Calculated properties

SG4 gives a V_{W}× center (site 3 of 7) in Ta₄NbW₁₁ in P4̄m2 (32 atoms per supercell, pure elements as reference) (remark: doubtful: it includes the strain energy of another functional's geometry) a formation energy of 5.2 eV.
DFT-r2SCAN predicts that a neutral H interstitial in Y3PtZn2 in P-3m1 (36-atom cell, from the pure elements) has a formation energy of -0.2 eV.
DFT (LDA) gives a neutral Sn-on-Te antisite (site 2 of 2) in Sn4S3Se3Te2 in Pm (24-atom cell, from the pure elements) (remark: doubtful: it includes the strain energy of another functional's geometry) a formation energy of 0.0 eV.
vdW-DF-cx gives a V_{As}× center in Sr₂In₂Bi₂As in C2/m (28 atoms per supercell, pure elements as reference) (remark: doubtful: it includes the strain energy of another functional's geometry) a formation energy of 1.7 eV.
DFT-r2SCAN predicts that a neutral Pd vacancy (site 1 of 4) in Pd13Tl9 in P-3m1 (44-atom cell, Tl-rich) has a formation energy of 0.6 eV.
DFT-r2SCAN gives a V_{Te}× center in Y₈Si₃Te₃Se in R3̄m (30 atoms per supercell, pure elements as reference) a formation energy of 4.2 eV.
DFT-PBEsol predicts that a Pt_{Rh}× center (4-fold site) in Ca₂Rh₃PtSn₄ in P4̄m2 (30 atoms per supercell, pure elements as reference) has a formation energy of -0.1 eV.
MACE-MPA-0 (machine-learned potential) predicts that a V_{C}× center in antiperovskite Sm₃AlC (40 atoms per supercell, pure elements as reference) has a formation energy of 0.6 eV.
AM05 gives a V_{La}× center in Li₂LaBiSe₄ in P2/m (32 atoms per supercell, pure elements as reference) (remark: doubtful: it includes the strain energy of another functional's geometry) a formation energy of 7.9 eV.
r2SCAN+SOC predicts that a V_{Bi}× center in Ti₅InBi₂ in C2/c (32 atoms per supercell, pure elements as reference) (remark: doubtful: it includes the strain energy of another functional's geometry) has a formation energy of 1.6 eV.
DFT-r2SCAN predicts that a V_{In}× center (site 1 of 2) in CdIn₂SeTe₃ in P1 (35 atoms per supercell, pure elements as reference) has a formation energy of 3.4 eV.
DFT-r2SCAN gives a Rh_{Co}× center (next to 4 Al, 4 Co, 2 Ni and 2 Rh) in RhCo₆Ni₂Al₃ in Fmmm (36 atoms per supercell, pure elements as reference) (remark: doubtful: the cells may differ in a second way, such as a distortion that only some of them made, so their differences needn't come from the stated change) a formation energy of -0.6 eV.
DFT-HSE06 predicts that a neutral Zn vacancy (site 1 of 3) in Sr4Zn3Ge in Pmm2 (32-atom cell, from the pure elements) (remark: doubtful: it includes the strain energy of another functional's geometry) has a formation energy of 0.6 eV.
SCAN+rVV10 gives a neutral V vacancy in PdV2S2Se4 in C2/m (27-atom cell, from the pure elements) (remark: doubtful: it includes the strain energy of another functional's geometry) a formation energy of 4.4 eV.
DFT-PBEsol gives a neutral Mn vacancy in MnCoGa2 in I4/mmm (32-atom cell, from the pure elements) a formation energy of -0.2 eV.
DFT-r2SCAN predicts that a Pt_{Co}× center in FeCoPt₂ in Cm (36 atoms per supercell, pure elements as reference) (remark: doubtful: this method may have relaxed the cell to another structure than the given one) has a formation energy of 0.2 eV.